Simulation summary

hexagonal Zr19Te20 (space group P6_3/mmc, no. 194), (0001) surface plane by r²SCAN -> electron work function 4.82 eV
rhombohedral LiScRh4Ga2 (space group R-3m, no. 166), (11-20) surface plane by r²SCAN -> electron work function 4.13 eV
tetragonal Hf5As4 (space group I4/m, no. 87), (120) surface plane by r²SCAN -> electron work function 3.87 eV
rhombohedral RuRh4Pd2 (space group R-3m, no. 166), (0001) surface plane by GGA-PBEsol -> electron work function 5.23 eV
tetragonal TiV2Ru2 (space group I4/mmm, no. 139), (107) surface plane by r²SCAN -> electron work function 4.27 eV
triclinic KBaRh3PtBi4 (space group P-1, no. 2), (011) surface plane by r2SCAN+rVV10 -> electron work function 3.91 eV
Ir3PtZnGa3 (space group P4mm), (110) surface by r²SCAN -> electron work function 5.06 eV
tetragonal Li2Ru4Ga3 (space group I4/mmm, no. 139), (001) surface plane by r2SCAN+rVV10 -> electron work function 3.05 eV
tetragonal BaLaZr3Os2SnS (space group I4/mmm, no. 139), (001) surface plane by r²SCAN -> electron work function 1.39 eV
tetragonal Mg2CoGa2 (space group I4/mmm, no. 139), (107) surface plane by r²SCAN -> electron work function 4.03 eV
cubic MgPt3 (space group Pm-3m, no. 221), (221) surface plane by r²SCAN -> electron work function 4.65 eV
trigonal Hf2NbC3 (space group P-3m1, no. 164), (10-12) surface plane by r²SCAN -> electron work function 3.62 eV
Y3Pd2 (space group R-3), (21-31) surface by r²SCAN -> electron work function 3.34 eV
Heusler Ru2FeSn, (331) surface plane by r²SCAN -> electron work function 4.36 eV
ScAsS (space group P4/nmm), (110) surface by r2SCAN+rVV10 -> electron work function 4.51 eV
trigonal CsSc2S3 (space group P-3m1, no. 164), (10-10) surface plane by LDA -> electron work function 3.83 eV